Computed values

Compound & Functional & Energy change on segregation from the bulk [eV] & Change in electron barrier height (ΔΦ$_B$,n) [eV] \\
\hline
substitutional Se on Si site 14, coordinated by 5 Ti and 3 Si, on the film side of the interface between Si and amorphous Ti$_{0.50}$Si$_{0.50}$ (wide sample 5) & HSE06 with spin–orbit coupling & -1.58 & -0.0033 \\